Calculated properties

SnTiO4 (P312) / WC (remark: doubtful: it includes the strain energy of another functional's geometry) / energy of formation -2.1 eV per atom
GaScO3 (R-3) / DFT (PBEsol) / energy of formation -2.7 eV per atom